First-principles data

Calculations on an O atom (bonded to 3 Ga; 3.03 Å from the defect) at an O vacancy holding one H (charge +1; as H on metal; the missing O was bonded to 3 Ga; nearest metals Ga at 1.9 Å, Ga at 2.0 Å, Ga at 2.4 Å, Ga at 2.8 Å and Ga at 3.6 Å) in am-Ga₂O₃ with r2SCAN (remark: such values missed their lab check; a learned potential made the glass) yield a C_Q(¹⁷O) of 7.36 MHz and an asymmetry parameter η of the electric field gradient tensor of 0.50.
Calculations on a surface Si atom (bonded to Si and 2 Ge, and to Si of the adsorbate; 0.1 Å below the adsorbate-free surface's top heavy atom) beside the adsorbed product of the step Si-H* + Si2Cl6 → Si-Si(SiCl3)Cl2* + HCl (SiCl3 = trichlorosilyl) on (2×1)-reconstructed Si₀.₅Ge₀.₅(100) with each dimer atom capped by a single H (surface concentration Γ = 0.82 nm⁻²) with PBEsol ΔSCF on r2SCAN+rVV10 geometries (remark: its lab check passed, but had no case like this; one random arrangement of the alloy; the product may have lower forms) yield a Si 2p3/2 BE (vs. E_vac of the adsorbate-free surface, one-point calibration to experiment) of 104.20 eV and a ΔBE(Si 2p3/2) vs. the substrate peak of 0.12 eV.
With rev-vdW-DF2 on r2SCAN+rVV10 geometries, we obtain for one Xe atom in GeS₂ in non-crystalline form (site of lowest insertion energy in one supercell, nearest atom of the unperturbed glass 3.34 Å from its center, tightest contact Xe–S 3.51 Å) (remark: not checked against measurements; a learned potential made the glass) an E(host + dissolved gas) − E(host) − E(free gas) of -0.15 eV.
With PBE0-D3(BJ)/SMD//B3LYP-D4, we obtain for the aqueous cleavage of the Si-C bond of Si(OH)3-CH3 (a cluster model of a low-k organosilicate) by water (4 further explicit waters, in pure water, direct path with no adduct) (remark: this method missed its lab check) a Gibbs free energy of association of the separated reactants into the reactant complex at 25 °C of 10.2 kJ/mol, a transition-state Gibbs free energy relative to separated reactants, Si-O formation, Si-C cleavage and 2 H transfers at 25 °C of 196.3 kJ/mol and a ΔG_PC relative to isolated reactants (T = 25 °C) of -65.9 kJ/mol.
Calculations on crystalline GaAlAs₂ (P-4m2) with 3.4×10²⁰ cm⁻³ of Te impurities at 1.56% As-site occupancy (non-SOC calculation, ordered alloy host at its undoped r2SCAN lattice constants, periodic neutral impurity array) with LAK on r2SCAN geometries (remark: not checked against measurements; the sampled k-points may miss some valleys) yield a Fermi energy measured from the bottom of the conduction band of 0.307 eV.
With RPBE//rev-vdW-DF2, we obtain for the reaction Rh(Me-amd)(CO)2* → Rh(Me-amd)(CO)* + CO* on Rh(111) precovered with 5.1 C2H5 per nm² (1.57 nm² cell, Me-amd: N,N'-dimethylacetamidinate) (remark: a ligand is bound by another atom than usual; the reactant is unbound in this method, so this means little) a barrier height from the adsorbed reactant to the transition state of 0.03 eV.
With HSE06, we obtain for Ga_Zr-N_O in baddeleyite (ZrO₂) (global-minimum configuration found for each charge state) (remark: the supercell may bias an open shell's anisotropy; not checked against measurements) a thermodynamic transition level ε(+3/+2) relative to the valence band maximum at a hydrostatic volumetric strain of -1.5% of 1.439 eV, a thermodynamic transition level ε(+3/+2) relative to the valence band maximum at a hydrostatic volumetric strain of +1.5% of 1.577 eV, a thermodynamic transition level ε(+3/+2) relative to the valence band maximum under -2% biaxial strain in the (001) plane of 1.579 eV, a thermodynamic transition level ε(+3/+2) relative to the valence band maximum under +2% biaxial strain in the (001) plane of 1.499 eV, an ε(+3/+2) − E_VBM under [100] uniaxial stress at -1% strain of 1.541 eV and an ε(+3/+2) − E_VBM under [100] uniaxial stress at +1% strain of 1.462 eV.
With r2SCAN+rVV10, we obtain for the reaction O-Co(C5H5)* + H2O → O-Co(OH)* + CpH (co-reactant's ligand exchange; following O-H* + CoCp2 → O-Co(C5H5)* + CpH; the grafted Co is bonded to one O and two OH of the surface) on hydroxylated α-Al2O3(0001), with 15.3 bridging OH per nm² (1.37 nm² cell) (remark: the reference surface isn't in its lowest form; the reference surface relaxed to a lower form; the surface rearranged as it relaxed) an interatomic distance of the newly created Co-O bond in the reaction product of 1.80 Å.
Calculations on the aqueous cleavage of the Si-N bond of Si(NH2)2-NH in the ring Si(NH2)2NH(SiH2NH)3 (a cluster model of silicon nitride) by acid hydrolysis with H3O⁺ (3 further explicit waters, etchant at 1 mol/L, a second alternative to the lowest path found, associative path) with PBE0-D3(BJ)/SMD//B3LYP-D4 (remark: this method missed its lab check; ωB97M-V's Si-N barriers are far below those from measured etch rates) yield a Gibbs free energy barrier at 25 °C (largest rise from the reactants or any preceding minimum) of 61.7 kJ/mol.
Calculations on Y-substituted wurtzite AlN (33.3% cation-site substitution) ((0001)-oriented film at -2% epitaxial strain, biaxial, one Al₃₂Y₁₆N₄₈ special quasirandom structure, uniform switching through the hexagonal layered (h-BN-type) phase) with r2SCAN (remark: the same calculation in r2SCAN+rVV10 missed its lab check; real films switch at far lower fields) yield an intrinsic switching field from the maximum slope of the energy path, forward of 39.8 MV/cm and a theoretical intrinsic coercivity from the steepest slope of the polarization-reversal path, backward of 39.3 MV/cm.
With LC-ωPBE-D3(BJ)/SMD//B3LYP-D4, we obtain for the H₃O⁺-assisted cleavage of the Si–N bond of Si(NH₂)₂F-NHSiH₃ (a Si3N4 model cluster) by H₃PO₄ in water (associative route in 1 M pre-associated etchant with 3 extra explicit solvent waters) (remark: this method missed its lab check) a Gibbs free energy of association of the separated reactants into the reactant complex at 25 °C of -11.3 kJ/mol, a G_rel of the 1st intermediate (adduct, T = 25 °C, referenced to separated reactants) of -44.6 kJ/mol, a G(TS2, 3 H transfers) − G(separated reactants) at 25 °C of -40.7 kJ/mol, a Gibbs energy ΔG of the 2nd intermediate (addition complex) relative to the infinitely separated reactants at 25 °C of -84.2 kJ/mol, a relative Gibbs energy of the third transition state (Si-O bond formation, 25 °C, separated reactants = 0) of -39.0 kJ/mol and a G(INT3, adduct) − G(separated reactants) at 25 °C of -86.0 kJ/mol.
Calculations on monoclinic (P21/c) HfO2 with Al on 6.25% of the cation sites and Mo on 3.12% of the cation sites (stress-free, one quasi-random Hf29Al2MoO64 cell) with r2SCAN+rVV10 yield an effective coordination number (ECN) of O of 3.3 and an average length of bonds to O of 2.100 Å.
Calculations on the reactant complex (RC) of the protolysis RhH₂Cl(g) + H₂(g) → RhH₃(g) + HCl(g) (multiplicity = 1) with PBE0-D3(BJ)//ωB97X-D3(BJ) (remark: not checked against measurements) yield a H_rel (298 K, separated reactants as zero) of -107.9 kJ/mol.
Calculations on CH₂N(ads) → CH₂(ads) + N(ads) on RuAl(110) with mixed Al/Ru termination with optB88-vdW//rev-vdW-DF2 (remark: not checked against measurements) yield a ΔE_rxn (species adsorbed separately) of 0.08 eV.
With r2SCAN, we obtain for an O atom (bonded to 3 Ga; 3.36 Å from the defect) at interstitial H (charge -1; as H on metal; nearest metals Ga at 1.6 Å, Ga at 2.5 Å, Ga at 2.9 Å, Ga at 3.0 Å and Ga at 3.2 Å) in gallium zinc oxide (amorphous, 2 Ga per 1 Zn) (remark: such values missed their lab check; a learned potential made the glass; usually not the lowest form at this charge) a C_Q(¹⁷O) of 6.09 MHz and an asymmetry parameter η of the electric field gradient tensor of 0.33.
Calculations on one S atom on free-standing graphene with a single C vacancy whose 3 rim atoms are replaced by N with rev-vdW-DF2 on r2SCAN+rVV10 geometries (remark: r2SCAN+rVV10 missed the one such barrier measured; bonds of the sheet break open; the atom probably desorbs more easily than it passes; partly strain, at r2SCAN+rVV10's lattice constant) yield an E_a for sheet penetration from the landing site of 2.94 eV.
Calculations on Ge-Si bond breaking by HF₂⁻(aq) in SiGe modeled as a Ge(OH)F₂-SiH₃ cluster (associative pathway, 3 additional explicit waters, etchant concentration 1 mol/L) with ωB97M-V/SMD//B3LYP-D4 (remark: this method missed its lab check; in ωB97M-V/SMD it lies below a neighboring minimum, so is no barrier from that side) yield a free energy of the second transition state (Ge–F bond formation and hydrogen transfer) with respect to the isolated reactants at 25 °C of 35.0 kJ/mol.
Calculations on an O atom (bonded to 1 In, 1 Ga and 2 Zn; 3.52 Å from the defect) (the lower in coupling of 2 such) at interstitial H (charge +1; as a hydroxyl; nearest metals Ga at 2.4 Å, Ga at 2.5 Å, Zn at 2.8 Å, In at 3.4 Å and Zn at 3.5 Å) in amorphous mixed oxide of indium, gallium and zinc in the atomic proportions 1:3:6 with r2SCAN (remark: such values missed their lab check; a learned potential made the glass) yield a C_Q(¹⁷O) of -4.25 MHz and an asymmetry parameter η of the electric field gradient tensor of 0.57.
With DD-PBE0 on HSE06 geometries, we obtain for the Li_Ga defect in GaP (charge -1, spin 1/2, about C3v symmetry, nucleus: P with 3 Ga at 2.31 to 2.33 Å and 1 Li at 2.33 Å, 3.94 Å from the atom with the most spin, mean of 3 alike) (remark: the isotropic part lacks core polarization) a ³¹P Fermi contact hyperfine constant of 18.3 MHz and a ³¹P anisotropic hyperfine coupling constant b (A∥ = a + 2b) of 13.6 MHz.
Calculations on Mn on Ga's site next to interstitial F in wurtzite GaN (space group P63mc) (charge +1, spin 1, about Cs symmetry) with r2SCAN on HSE06 geometries (remark: may be spin-contaminated) yield a total spin-up minus spin-down population of the F atoms of 0.00 electrons, a total spin-up minus spin-down population of the Ga atoms of 0.09 electrons, a total spin-up minus spin-down population of the Mn atoms of 2.34 electrons and a total spin-up minus spin-down population of the N atoms of -0.44 electrons.
Calculations on the reaction Ir(EtCp)(chd)* → Ir(EtCp)* + chd* on Ir(111) precovered with 7.4 O per nm² (1.61 nm² cell, chd: 1,3-cyclohexadiene) with rev-vdW-DF2 (remark: this method missed its lab check on clean surfaces' barriers; any barrier to entering the layer is left out; DFT didn't follow the whole path) yield a transition-state energy relative to the gas-phase reactant of 0.03 eV.
With r2SCAN, we obtain for an extra B atom in amorphous TaN (in one cell, at the highest saddle of the easiest endless path, with nearby atoms N 2.02, N 2.09, Ta 2.14, Ta 2.20, Ta 2.21, Ta 2.36, Ta 2.43 Å away) (remark: a learned potential made the glass) an imaginary mode frequency of B, lowest of three, host atoms frozen of 219 cm-1, a ν_2 of B (fixed host, ν_1 ≤ ν_2 ≤ ν_3) of 655 cm-1 and a vibrational frequency ν_max of B (highest of 3 modes, fixed host) of 752 cm-1.
With rev-vdW-DF2, we obtain for the band of the Si-Cl stretch of Cl bonded to Si (mixed with the motion of the slab's own bonds; one mode per cell) at the reacting site before the step Cl* + H* → HCl(g) (at an adatom and the nearest rest atom (Si-Cl and Ge-H)) on otherwise clean Si(111)-2×2 with adatoms (1.5 nm² cell) a mean bond length ⟨r⟩ of the stretching bonds of 2.092 Å.
Calculations on Al(iPr-amd)I2 adsorbed on Al-terminated Ni₂Al₃(101̄1) (iPr-amd: N,N'-diisopropylacetamidinate) with RPBE//rev-vdW-DF2 (remark: the same calculation in rev-vdW-DF2 missed its lab check; some starts fell apart, so it may be short-lived) yield a surface binding energy of the adsorbate, E_b (negative if bound) of 0.28 eV and a formation energy (reference states: Al(s), CH₄(g), NH₃(g), HI(g), H₂(g)) of 5.47 eV.